Relaxed structures from a DFT study of these cases:
- an O vacancy with added N near the interface of amorphous HfO2 on amorphous In2O3
- an O vacancy near the interface of amorphous HfO2 on amorphous In2O3

They can include metastable forms and reference structures, such as a clean host or a free molecule. Learned potentials proposed many of the starting structures, and made any amorphous part.

A periodic cell (Hf40In52NO157, net moment 1 μB), relaxed in HSE06:
250
Lattice="11 0 0 0 11 0 0 0 26.2338" pbc="T T T"
O 10.874 9.494 0.027
Hf 7.719 8.114 0.246
O 9.521 7.166 0.303
O 5.788 9.458 0.298
O 10.997 4.536 0.401
Hf 5.562 5.509 0.353
O 3.865 6.456 0.532
In 9.833 0.23 0.644
O 1.044 0.851 0.578
In 1.789 5.674 0.579
O 7.737 0.843 0.746
O 2.714 3.669 0.998
O 2.739 9.706 1.106
In 5.729 0.347 1.405
In 0.76 2.898 1.427
In 4.23 8.309 1.383
O 3.784 1.284 1.613
O 6.503 7.128 1.631
O 8.64 9.324 1.704
O 9.899 1.96 1.925
In 10.722 8.316 1.91
In 7.943 2.857 2.043
O 5.577 4.614 2.125
O 1.496 7.216 2.071
In 2.104 0.161 2.456
O 6.119 2.024 2.635
In 4.204 3.079 2.703
O 1.002 4.737 2.902
O 8.302 4.729 2.959
O 0.218 10.149 3.069
O 1.351 1.952 3.3
O 5.639 10.226 3.263
In 6.592 5.907 3.435
O 4.186 7.603 3.366
In 7.469 9.225 3.367
In 10.162 5.324 3.623
In 2.353 6.461 3.787
O 10.072 7.429 3.759
In 10.279 1.471 3.954
O 8.246 2.05 4.124
O 3.491 4.524 4.168
O 7.206 7.569 4.461
O 2.658 10.584 4.521
In 6.338 0.984 4.58
O 4.359 2.033 4.657
In 1.586 3.613 4.658
O 10.446 3.435 4.808
In 4.201 9.08 4.857
In 0.779 9.591 5.033
O 7.887 10.472 4.955
O 2.223 8.054 5.291
O 6.421 5.015 5.409
In 8.3 3.578 5.577
O 1.288 5.591 5.567
In 8.973 7.508 5.64
O 10.696 0.469 5.696
O 9.225 5.481 5.667
In 4.794 3.746 5.814
In 3.199 0.893 6.14
O 6.683 2.395 6.246
O 5.066 10.709 6.176
O 1.817 2.543 6.425
O 10.352 8.901 6.459
O 4.624 7.945 6.628
In 8.985 10.544 6.673
In 10.769 4.938 6.994
In 2.613 6.741 6.986
In 6.014 6.361 7.139
O 4.176 5.235 7.214
O 7.595 7.857 7.168
In 0.331 1.581 7.536
O 4.204 2.375 7.462
O 9.639 3.12 7.452
O 1.881 10.918 7.632
In 5.986 1.383 7.894
In 5.699 9.358 7.881
O 1.561 5.017 8.136
O 7.389 10.77 8.065
O 10.068 6.426 8.296
O 10.115 0.106 8.394
In 2.963 3.622 8.553
O 7.271 5.147 8.601
O 1.663 7.694 8.55
In 0.388 9.301 8.588
O 4.694 10.975 9.016
In 8.274 7.168 9.065
O 5.943 7.675 9.093
O 1.507 2.174 9.37
In 8.708 3.507 9.359
In 2.663 0.364 9.621
O 6.607 2.375 9.621
In 0.679 6.071 9.694
O 9.573 8.862 9.679
O 10.447 4.371 10.016
In 8.609 10.797 9.993
O 4.049 4.216 10.166
In 6.038 4.474 10.174
O 1.382 9.97 10.434
O 9.315 1.804 10.627
O 6.679 10.011 10.81
In 5.585 0.806 10.881
In 0.364 2.897 11.098
In 5.689 8 11.147
O 7.932 7.296 11.155
O 7.826 4.253 11.305
O 3.585 7.432 11.28
O 3.614 1.128 11.356
O 0.462 7.158 11.429
O 1.673 4.742 11.539
O 5.738 5.895 11.713
In 9.691 8.266 11.792
In 2 8.591 11.857
In 3.661 5.407 11.958
O 9.033 10.273 12.057
In 8.28 2.583 12.429
O 6.748 1.169 12.506
O 0.967 1.591 12.722
In 7.666 5.868 12.721
O 10.242 3.681 12.874
In 0.223 5.51 12.928
In 3.045 2.215 13.062
O 4.452 3.674 13.113
O 5.845 8.691 13.158
In 7.208 10.255 13.238
In 10.496 0.006 13.296
O 0.197 9.058 13.28
O 9.498 6.793 13.375
O 3.105 9.095 13.544
O 9.28 1.571 14.003
O 3.961 6.054 14.141
O 7.214 3.496 14.157
O 1.613 3.912 14.222
O 3.608 0.986 14.644
Hf 0.13 2.655 14.601
O 6.713 6.031 14.552
O 0.771 6.429 14.719
Hf 4.541 8.083 14.668
O 8.723 9.282 14.684
Hf 5.403 4.335 14.792
In 2.208 10.409 14.835
O 0.498 0.545 15.112
Hf 10.425 8.024 15.108
O 6.916 0.379 15.157
Hf 2.424 5.499 15.511
Hf 7.957 2.231 15.606
O 9.697 3.64 15.655
O 1.184 8.82 15.716
O 6.151 8.401 15.843
O 3.605 3.867 15.933
N 3.957 9.736 16.034
Hf 4.954 0.663 16.2
O 5.927 2.65 16.247
O 9.234 6.534 16.253
O 3.328 7.17 16.312
Hf 7.157 6.842 16.435
Hf 8.095 10.092 16.488
O 9.152 0.847 16.589
O 0.909 2.439 16.596
O 5.718 5.37 16.688
O 10.044 9.37 16.898
Hf 9.405 4.748 17.289
Hf 0.097 0.772 17.403
O 1.733 5.054 17.363
Hf 2.273 8.514 17.37
O 8.049 3.251 17.469
O 6.25 10.717 17.477
O 3.685 1.194 17.649
Hf 2.582 3.13 17.646
O 7.833 8.379 17.749
O 1.524 10.417 17.867
Hf 6.249 4.008 17.991
O 0.649 7.483 18.135
O 7.654 5.627 18.242
O 4.41 3.473 18.557
O 10.611 4.447 18.79
Hf 9.916 8.613 18.809
O 8.485 10.378 18.819
O 1.507 1.676 18.948
O 10.097 1.542 19.048
Hf 6.579 9.667 19.12
O 3.19 9.047 19.169
Hf 2.934 0.153 19.359
Hf 1.208 5.825 19.364
O 5.847 7.836 19.383
O 2.141 3.894 19.633
O 3.133 6.298 19.567
O 9.042 7.201 19.916
O 4.976 10.701 19.926
Hf 0.251 2.92 20.132
O 6.152 4.455 20.086
Hf 7.147 6.392 20.231
O 10.502 9.883 20.25
Hf 8.959 0.575 20.438
Hf 4.107 3.65 20.527
Hf 4.025 7.686 20.506
O 7.223 1.778 20.621
O 0.494 7.408 20.651
O 3.684 1.687 20.784
O 7.203 10.218 21.062
O 0.293 4.892 21.18
O 1.94 10.733 21.21
O 9.611 2.446 21.35
O 8.439 5.117 21.297
Hf 5.643 0.753 21.543
O 5.473 6.655 21.505
Hf 0.846 9.082 21.735
Hf 7.447 3.479 21.844
Hf 9.909 6.515 21.847
O 1.111 2.452 21.99
O 3.211 4.696 21.979
O 7.803 7.558 22.029
O 2.78 8.066 22.043
O 5.385 2.834 22.149
O 9.339 0.088 22.385
O 10.012 8.495 22.652
O 4.271 10.926 22.746
Hf 2.495 1.057 22.81
Hf 8.049 9.533 22.897
Hf 1.333 4.428 23.006
O 6.452 4.78 23.193
O 0.684 6.444 23.179
Hf 10.247 1.754 23.286
Hf 6.448 6.803 23.386
O 6.793 0.298 23.529
O 8.223 2.75 23.516
Hf 4.436 4.387 23.63
O 6.149 8.831 23.64
O 0.842 0.573 23.823
O 3.015 2.805 23.82
O 1.14 9.012 23.835
O 9.275 6.236 23.931
O 10.778 3.618 23.995
O 4.539 6.431 23.967
Hf 2.601 7.296 24.01
O 2.504 5.207 24.495
Hf 5.023 10.294 24.554
Hf 10.465 7.849 24.704
O 8.569 8.973 24.81
O 3.155 0.441 24.881
O 3.496 8.919 24.922
O 9.381 1.091 25.025
Hf 7.456 1.734 25.107
In 9.43 4.675 25.308
O 6.876 6.554 25.413
O 4.989 3.892 25.525
Hf 1.762 10.123 25.537
O 5.502 1.115 25.6
O 1.255 7.314 25.603
In 3.568 2.246 25.889
O 7.885 3.545 26.184

A periodic cell (Hf40In52NO157, charge -1), relaxed in HSE06:
250
Lattice="11 0 0 0 11 0 0 0 26.2338" pbc="T T T"
O 10.886 9.509 0.044
Hf 7.715 8.143 0.239
Hf 5.516 5.56 0.32
O 9.514 7.184 0.305
O 5.807 9.494 0.283
O 10.981 4.548 0.407
O 3.823 6.508 0.542
In 9.836 0.244 0.631
O 1.059 0.863 0.577
In 1.761 5.697 0.635
O 7.744 0.856 0.738
O 2.709 3.692 1
O 2.761 9.718 1.125
In 5.735 0.382 1.391
In 0.76 2.907 1.42
In 4.277 8.341 1.414
O 3.785 1.308 1.609
O 6.456 7.196 1.632
O 8.648 9.341 1.703
O 9.905 1.968 1.909
In 10.709 8.349 1.929
In 7.952 2.879 2.027
O 5.553 4.664 2.096
O 1.474 7.253 2.107
In 2.116 0.178 2.463
O 6.118 2.065 2.615
In 4.2 3.115 2.689
O 1.005 4.764 2.889
O 8.289 4.755 2.948
O 0.217 10.179 3.093
O 5.645 10.24 3.227
O 1.355 1.97 3.293
In 6.571 5.932 3.422
O 4.188 7.615 3.388
In 7.469 9.235 3.36
In 10.157 5.334 3.616
O 10.041 7.434 3.75
In 2.35 6.487 3.808
In 10.28 1.46 3.934
O 8.249 2.054 4.095
O 3.481 4.553 4.164
O 7.196 7.584 4.459
O 2.673 10.592 4.505
In 6.338 0.998 4.552
O 4.353 2.062 4.628
In 1.575 3.632 4.654
O 10.435 3.439 4.759
In 4.212 9.092 4.874
O 7.903 10.487 4.934
In 0.802 9.624 5.066
O 2.23 8.069 5.315
O 6.42 5.036 5.393
In 8.314 3.58 5.559
O 1.27 5.602 5.569
In 8.968 7.511 5.632
O 10.693 0.48 5.691
O 9.236 5.484 5.676
In 4.793 3.767 5.799
In 3.209 0.914 6.114
O 5.095 10.742 6.121
O 6.679 2.418 6.202
O 1.809 2.55 6.409
O 10.355 8.896 6.453
O 4.65 7.966 6.63
In 8.993 10.545 6.663
In 10.762 4.942 7.03
In 2.613 6.733 6.998
In 6.021 6.362 7.143
O 4.18 5.248 7.207
O 7.612 7.859 7.174
O 4.21 2.388 7.433
O 9.633 3.107 7.422
In 0.337 1.57 7.533
O 1.892 10.906 7.556
In 5.992 1.371 7.827
In 5.749 9.346 7.882
O 7.403 10.776 8.03
O 1.574 5.003 8.133
O 10.082 6.423 8.338
O 10.132 0.082 8.388
In 2.959 3.595 8.559
O 7.275 5.133 8.592
O 1.657 7.666 8.552
In 0.356 9.245 8.59
O 4.7 10.953 8.922
In 8.274 7.149 9.081
O 5.946 7.636 9.072
O 1.518 2.136 9.346
In 8.699 3.464 9.353
In 2.67 0.312 9.551
O 6.612 2.37 9.553
In 0.708 6.018 9.736
O 9.561 8.849 9.697
O 10.472 4.29 9.959
In 8.637 10.777 10.018
O 4.037 4.181 10.177
In 6.025 4.459 10.158
O 1.39 9.94 10.374
O 9.3 1.775 10.615
O 6.679 9.98 10.699
In 5.624 0.776 10.778
In 0.379 2.858 11.113
In 5.644 7.979 11.117
O 3.664 1.076 11.243
O 7.919 7.278 11.157
O 3.541 7.417 11.21
O 7.804 4.211 11.299
O 0.433 7.141 11.433
O 1.655 4.766 11.517
O 5.724 5.89 11.677
In 9.668 8.243 11.827
In 1.963 8.585 11.84
In 3.647 5.428 11.972
O 8.967 10.241 12.1
O 6.72 1.155 12.444
In 8.286 2.541 12.433
O 1.104 1.708 12.748
In 7.646 5.837 12.701
In 3.155 2.152 12.943
O 10.216 3.656 12.855
In 0.221 5.492 12.971
O 4.445 3.704 13.099
O 5.753 8.715 13.085
In 7.103 10.251 13.218
O 0.168 8.978 13.292
O 9.472 6.732 13.384
O 3.073 9.104 13.488
In 10.212 10.753 13.697
O 9.28 1.556 14.024
O 3.909 6.111 14.114
O 7.202 3.363 14.175
O 1.516 4.046 14.259
Hf 0.167 2.637 14.544
O 6.699 5.899 14.531
O 3.722 1.042 14.566
Hf 4.471 8.144 14.706
O 8.813 9.347 14.669
Hf 5.419 4.237 14.809
O 0.768 6.445 14.774
In 2.283 10.456 14.81
O 6.906 0.306 15.147
O 0.535 0.548 15.134
Hf 10.451 7.949 15.18
Hf 2.442 5.498 15.508
Hf 7.951 2.155 15.648
O 6.26 8.394 15.618
O 9.694 3.559 15.674
O 1.141 8.874 15.738
O 3.596 3.844 15.918
N 3.848 9.732 16.111
Hf 4.893 0.531 16.213
O 9.162 6.452 16.227
O 5.933 2.622 16.278
O 3.363 7.151 16.327
Hf 7.119 6.8 16.402
Hf 8.059 9.986 16.52
O 9.183 0.726 16.593
O 0.95 2.456 16.576
O 5.705 5.329 16.694
O 9.915 9.072 16.953
Hf 9.391 4.701 17.278
Hf 2.403 8.627 17.289
Hf 0.117 0.834 17.419
O 1.793 5.048 17.389
O 8.059 3.192 17.507
O 6.32 10.785 17.515
O 3.626 1.156 17.643
Hf 2.605 3.121 17.639
O 7.538 8.343 17.728
Hf 6.258 3.967 17.996
O 1.365 10.372 18.015
O 0.758 7.456 18.12
O 7.649 5.594 18.251
O 4.424 3.428 18.567
O 10.633 4.461 18.772
Hf 10.16 8.603 18.935
O 8.55 10.265 18.856
O 10.074 1.577 19.039
O 1.494 1.691 18.959
Hf 6.592 9.664 19.128
O 3.166 9.033 19.222
Hf 1.26 5.833 19.313
Hf 2.913 0.15 19.389
O 5.812 7.866 19.5
O 2.149 3.886 19.64
O 3.193 6.224 19.65
O 9.06 7.245 19.888
O 4.964 10.732 19.909
Hf 0.247 2.952 20.129
O 6.149 4.471 20.09
Hf 7.152 6.411 20.202
Hf 8.968 0.566 20.433
O 10.554 9.969 20.362
Hf 4.099 3.694 20.522
O 7.23 1.797 20.617
O 0.475 7.505 20.604
Hf 4.019 7.673 20.553
O 3.677 1.712 20.795
O 7.194 10.252 21.071
O 0.298 4.946 21.166
O 9.618 2.468 21.344
O 8.435 5.154 21.299
O 1.977 10.745 21.256
Hf 5.629 0.784 21.508
O 5.48 6.613 21.552
Hf 7.449 3.499 21.835
Hf 9.909 6.557 21.835
Hf 0.878 9.115 21.8
O 1.114 2.488 21.999
O 3.205 4.709 22.003
O 7.814 7.592 22.012
O 5.385 2.865 22.14
O 2.783 8.065 22.1
O 9.31 0.13 22.401
O 10.019 8.527 22.675
Hf 2.51 1.092 22.82
O 4.293 10.959 22.752
Hf 8.042 9.562 22.902
Hf 1.326 4.472 22.997
O 6.479 4.772 23.232
O 0.675 6.488 23.169
Hf 10.255 1.782 23.275
Hf 6.488 6.799 23.382
O 8.227 2.755 23.502
O 6.809 0.295 23.564
Hf 4.448 4.401 23.628
O 6.154 8.828 23.646
O 0.847 0.587 23.806
O 3.036 2.822 23.839
O 9.256 6.265 23.922
O 1.149 9.025 23.885
O 10.772 3.653 23.988
O 4.578 6.43 24.039
Hf 2.619 7.303 24.062
O 2.5 5.225 24.49
Hf 5.04 10.312 24.553
Hf 10.463 7.868 24.716
O 8.575 9.006 24.821
O 3.162 0.455 24.884
O 3.511 8.936 24.943
O 9.402 1.123 25.026
Hf 7.468 1.745 25.097
In 9.423 4.7 25.302
O 6.896 6.566 25.431
O 4.979 3.915 25.536
O 5.504 1.148 25.595
O 1.239 7.301 25.621
Hf 1.782 10.143 25.563
In 3.573 2.267 25.89
O 7.898 3.552 26.174

A periodic cell (Hf40In52O158), relaxed in r2SCAN:
250
Lattice="11 0 0 0 11 0 0 0 26.2338" pbc="T T T"
O 10.882 9.474 0.011
Hf 7.716 8.123 0.211
Hf 5.574 5.469 0.325
O 9.524 7.132 0.263
O 5.838 9.453 0.256
O 10.99 4.559 0.407
O 3.887 6.44 0.526
In 9.838 0.218 0.63
O 1.065 0.818 0.569
In 1.805 5.683 0.571
O 7.733 0.854 0.744
O 2.719 3.665 0.992
O 2.791 9.659 1.114
In 5.729 0.328 1.39
In 0.762 2.897 1.417
In 4.319 8.278 1.418
O 3.78 1.257 1.594
O 6.496 7.172 1.642
O 8.663 9.319 1.668
O 9.903 1.97 1.891
In 10.719 8.306 1.897
In 7.926 2.849 2.041
O 5.575 4.591 2.103
O 1.507 7.228 2.079
In 2.121 0.133 2.45
O 6.098 2.002 2.639
In 4.186 3.052 2.699
O 1.01 4.734 2.897
O 8.252 4.709 3.022
O 0.196 10.166 3.064
O 5.62 10.145 3.221
O 1.369 1.934 3.29
In 7.483 9.156 3.333
O 4.251 7.479 3.395
In 6.495 5.916 3.452
In 10.149 5.316 3.616
O 10.029 7.438 3.744
In 2.356 6.418 3.787
In 10.283 1.405 3.914
O 8.243 1.974 4.09
O 3.497 4.489 4.176
O 7.156 7.552 4.503
O 2.673 10.535 4.499
In 6.334 0.924 4.568
O 4.342 1.973 4.649
In 1.569 3.584 4.664
O 10.424 3.396 4.761
In 4.228 9.021 4.853
O 7.891 10.408 4.938
In 0.785 9.561 5.033
O 2.234 8.021 5.28
O 6.411 4.979 5.412
In 8.293 3.554 5.514
O 1.265 5.565 5.565
O 10.707 0.443 5.691
O 9.224 5.465 5.671
In 8.952 7.495 5.653
In 4.793 3.685 5.818
In 3.195 0.841 6.134
O 6.685 2.355 6.224
O 5.089 10.655 6.163
O 1.828 2.527 6.439
O 10.362 8.867 6.471
O 4.612 7.88 6.64
In 8.986 10.524 6.665
In 10.752 4.915 7.017
In 2.618 6.702 6.992
In 6.016 6.305 7.148
O 4.173 5.165 7.235
O 7.577 7.86 7.189
O 9.627 3.077 7.421
In 0.321 1.56 7.531
O 4.205 2.304 7.468
O 1.876 10.864 7.606
In 5.997 1.333 7.883
In 5.717 9.295 7.881
O 1.565 4.994 8.132
O 7.397 10.73 8.078
O 10.08 6.441 8.3
O 10.116 0.077 8.396
In 2.962 3.58 8.543
O 7.279 5.113 8.589
O 1.694 7.671 8.575
In 0.371 9.247 8.577
O 4.7 10.915 9.014
In 8.267 7.137 9.087
O 5.936 7.606 9.113
In 8.691 3.46 9.335
O 1.5 2.133 9.36
In 2.656 0.313 9.601
O 6.62 2.345 9.611
In 0.701 6.04 9.711
O 9.56 8.831 9.691
O 10.447 4.332 9.968
In 8.617 10.774 9.995
O 4.038 4.16 10.183
In 6.03 4.451 10.175
O 1.342 9.952 10.44
O 9.324 1.775 10.628
O 6.674 9.969 10.845
In 5.575 0.777 10.873
In 0.349 2.857 11.085
O 7.919 7.273 11.183
In 5.676 7.971 11.168
O 3.595 1.096 11.34
O 7.831 4.234 11.291
O 3.566 7.404 11.254
O 0.459 7.128 11.446
O 1.664 4.706 11.527
O 5.731 5.864 11.734
In 9.686 8.243 11.81
In 1.993 8.578 11.866
In 3.65 5.391 11.959
O 9.035 10.263 12.059
In 8.277 2.561 12.424
O 6.727 1.164 12.508
O 0.96 1.574 12.739
In 7.67 5.829 12.742
O 10.226 3.659 12.865
In 0.224 5.487 12.947
In 3.039 2.213 13.033
O 4.447 3.681 13.117
O 5.83 8.647 13.191
In 7.195 10.228 13.223
O 0.208 9.028 13.289
In 10.489 10.975 13.328
O 9.499 6.768 13.405
O 3.121 9.062 13.552
O 9.269 1.552 14.014
O 7.205 3.485 14.16
O 1.592 3.929 14.226
O 3.978 6.072 14.162
O 3.652 1.002 14.602
Hf 0.123 2.645 14.604
O 6.716 6.015 14.578
O 0.784 6.433 14.737
Hf 4.524 8.083 14.718
O 8.743 9.284 14.674
Hf 5.395 4.315 14.801
In 2.246 10.421 14.828
O 6.896 0.346 15.144
O 0.503 0.537 15.136
Hf 10.444 8.02 15.125
Hf 2.429 5.502 15.523
Hf 7.936 2.204 15.606
O 9.685 3.637 15.643
O 1.201 8.823 15.722
O 6.173 8.42 15.846
O 3.592 3.852 15.93
O 3.864 9.747 16.082
Hf 4.928 0.616 16.192
O 5.9 2.602 16.249
O 9.237 6.533 16.267
O 3.343 7.177 16.334
Hf 7.152 6.831 16.442
Hf 8.084 10.069 16.479
O 9.137 0.83 16.587
O 0.892 2.441 16.604
O 5.7 5.355 16.706
O 10.053 9.377 16.896
Hf 9.4 4.736 17.285
Hf 0.088 0.754 17.397
O 1.737 5.054 17.37
Hf 2.275 8.517 17.387
O 8.04 3.23 17.464
O 6.252 10.714 17.477
O 3.666 1.166 17.626
Hf 2.571 3.12 17.645
O 7.844 8.365 17.757
O 1.528 10.412 17.87
Hf 6.243 3.983 17.998
O 0.662 7.483 18.134
O 7.654 5.611 18.242
O 4.402 3.439 18.553
O 10.609 4.444 18.79
Hf 9.917 8.611 18.802
O 8.485 10.372 18.816
O 10.084 1.545 19.038
O 1.5 1.665 18.953
Hf 6.576 9.663 19.118
O 3.174 9.034 19.203
Hf 2.928 0.145 19.368
Hf 1.21 5.818 19.369
O 5.843 7.825 19.369
O 2.132 3.885 19.636
O 3.151 6.261 19.572
O 9.07 7.173 19.898
O 4.969 10.708 19.907
Hf 0.243 2.916 20.131
O 6.143 4.45 20.081
Hf 7.153 6.385 20.209
O 10.508 9.878 20.242
Hf 8.948 0.58 20.427
Hf 4.096 3.654 20.523
Hf 4.035 7.659 20.51
O 7.211 1.776 20.592
O 0.523 7.396 20.659
O 3.674 1.689 20.781
O 7.191 10.218 21.056
O 0.291 4.892 21.187
O 1.936 10.734 21.209
O 9.588 2.467 21.342
O 8.435 5.114 21.29
Hf 5.629 0.756 21.532
O 5.489 6.633 21.508
Hf 0.857 9.079 21.727
Hf 7.457 3.467 21.829
Hf 9.909 6.51 21.836
O 1.096 2.448 21.992
O 3.202 4.702 21.983
O 7.81 7.574 21.988
O 2.797 8.044 22.049
O 5.38 2.832 22.147
O 9.336 0.097 22.372
O 10.022 8.502 22.637
O 4.265 10.905 22.729
Hf 2.478 1.041 22.82
Hf 8.054 9.535 22.88
Hf 1.324 4.423 23.022
O 6.471 4.758 23.201
O 0.652 6.434 23.217
Hf 10.239 1.762 23.284
Hf 6.502 6.777 23.376
O 6.794 0.295 23.516
O 8.216 2.746 23.51
Hf 4.449 4.376 23.616
O 6.169 8.807 23.638
O 0.822 0.573 23.823
O 3.002 2.799 23.815
O 1.165 9.014 23.818
O 9.209 6.259 23.892
O 10.759 3.631 24.005
O 4.576 6.412 23.972
Hf 2.636 7.288 24.009
O 2.507 5.206 24.509
Hf 5.039 10.281 24.534
Hf 10.481 7.848 24.682
O 8.589 8.991 24.797
O 3.148 0.407 24.867
O 3.535 8.891 24.914
O 9.37 1.094 25.02
Hf 7.443 1.744 25.101
In 9.404 4.728 25.326
O 6.899 6.533 25.42
O 4.985 3.863 25.511
O 5.493 1.108 25.582
O 1.287 7.355 25.608
Hf 1.79 10.066 25.557
In 3.547 2.222 25.877
O 7.846 3.572 26.182
